Simulation summary

Compound & System & Theory & Remark & Vacuum-level shift on going from the negatively to the positively polarised face [eV] \\
\hline
substrate-free ZrO2 film with a thickness of 8 cation layers, cut parallel to the (001) plane of the polar Pca21 crystal & polar axis c, with 1 × (OH⁻ added on the positive face and H⁺ added on the negative face) per 27 Å² cell & r2SCAN on r2SCAN+rVV10 geometries & not checked against measurements; sensitive to the arrangement of H & 0.12 \\